Simulation summary

| Compound | Symmetry | Case | Functional | Remark | Result |
|---|---|---|---|---|---|
| gas-phase electron-impact dissociative ionization CO(OH)2 + e⁻ → O⁺ + C(OH)2 + 2e⁻ | - | parent molecule: carbonic acid | PBE0-D3(BJ)//ωB97X-D3(BJ) | - | thermochemical threshold energy at 0 K 20.64 eV |
| α-Al2O3 | R-3c | Rh on Al's site, net spin 0 μB at charge 0 and 1 μB at charge -1 | HSE | such barriers missed their lab check, and real ones can be far lower | Marcus capture barrier (electron capture at charge 0) 0.22 eV; Marcus capture barrier (hole capture at charge -1) 2.23 eV |
| polar o-ZrO2 with 3.12% of the cations replaced by Sr and 1.56% of the O sites left vacant as compensation | - | ε = 0% (biaxial), (001) film, Zr31SrO63 SQS supercell, uniform P reversal, oxygen moving across the cation planes via a Pbcm structure | r²SCAN+rVV10 | - | volume per cation site (at the transition state) 33.40 Å³; theoretical band gap (at the transition state) 3.73 eV |
| N on O's site in amorphous In-Ga-Zn oxide (In:Ga:Zn = 1:1:2) | - | at an O site originally bonded to Ga at 1.86 Å, Ga at 1.88 Å, Zn at 1.99 Å | HISS | a learned potential made the glass; not checked against measurements, and a related check on crystals missed; one site in one model; includes a lasting rearrangement of the glass | transition level below conduction band (+1/-1) 1.56 eV; transition level above valence band (+1/-1) 1.78 eV |
| nitrided SiO2 on Si(110) | - | Si atom (bonded to 1 O at 1.64 Å and 3 Si at 2.33 to 2.36 Å; 1.1 Å into the Si from the interface) in a stack | PBEsol ΔSCF on HSE06 geometries | atoms' shifts narrowly missed their lab check; one small model of the interface; the frozen core made Si's shifts 12% too large in test molecules | core-level Si 2p binding-energy shift (relative to the mean line inside the Si) 0.74 eV; initial-state part of the Si 2p shift (relative to the mean line inside the Si) 0.33 eV; final-state (screening) part of the Si 2p shift (relative to the mean line inside the Si) 0.41 eV |
| the gas-phase oxidative addition Ru(cymene) + H2 → RuH2(cymene) | - | cymene: p-cymene | ωB97M-V//ωB97X-D3(BJ) (ωB97X-V for some structures) | this method missed its lab check on activation energies; DFT didn't confirm the whole path | transition-state enthalpy at 298 K (relative to the separated reactants, triplet path, step 2 of 2) -67.4 kJ/mol |
| monoclinic HfO2 | P2_1/c | Mn_Hf center, charge +1, spin 2, about C1 symmetry, nucleus: O with 1 Mn at 1.86 Å and 2 Hf at 2.08 Å, 1.86 Å from the atom with the most spin | HSE | the ground state is unsure | isotropic ¹⁷O hyperfine coupling a 0.77 MHz; axial ¹⁷O hyperfine coupling b (A∥ = a + 2b) 4.09 MHz; quadrupole coupling eQVzz/h of ¹⁷O -4.95 MHz; field-gradient asymmetry η 0.41; net spin on the atom (in its Voronoi cell) -0.035 electrons; net s spin on the atom (in its PAW sphere) -0.001 electrons |
| Sb on Mo's site in free-standing monolayer 2H-MoSe2 | - | - | HSE | the defect holds the carrier little better than the perfect sheet does; such values missed their lab check | transition level above valence band (-1/-2) 2.32 eV; transition level below conduction band (-1/-2) -0.34 eV; transition level relative to the vacuum level (-1/-2) -3.41 eV |
| C on Se's site in free-standing monolayer WSe2 (2H) under 4% biaxial tension | - | - | HSE | such values missed their lab check | transition level above valence band (0/-1) 1.37 eV; transition level below conduction band (0/-1) 0.11 eV; transition level relative to the vacuum level (0/-1) -4.22 eV |
| amorphous indium gallium zinc oxide with an atomic ratio of In:Ga:Zn = 1:3:2 | - | O atom (bonded to 3 Ga and 1 Zn at 1.93 to 2.09 Å), pristine structure from quench run 2 | r²SCAN | such values missed their lab check; a learned potential made the glass; the sign means little, as η is near 1 | quadrupole coupling C_Q of ¹⁷O 1.63 MHz; field-gradient asymmetry η 0.90 |
| hydroxylated m-ZrO2(-111) (4.5 bridging OH nm⁻²) | - | reaction O-H* + Zr(NEtMe)4 → O-Zr(NEtMe)3* + HNEtMe (first ligand exchange), slab model with a 1.33 nm² lateral cell | r²SCAN+rVV10 | this method missed its lab check on barriers; crowded by its periodic images | activation barrier (from the adsorbed state) 0.32 eV; transition-state energy (relative to the separated reactants) -2.05 eV; reverse barrier (from the adsorbed products) 0.96 eV |
| interstitial H in amorphous Ga-Zn oxide (Ga:Zn = 1:1) | - | mean over 6 sites with 1 Ga + 1 Zn around the site | HSE | a learned potential made the glass; probably too shallow; leaves out levels buried in the valence band | filled Kohn-Sham level of H relative to the conduction band minimum (charge -1) -2.40 eV |